Simulation summary

According to PBEsol, a (001) slab of rock-salt SrO (t_film = 15.4 Å) has an average nearest-neighbor distance of 2.512 Å, a distance between the top and bottom atomic planes of the slab of 12.78 Å and a shortest interatomic distance of 2.474 Å.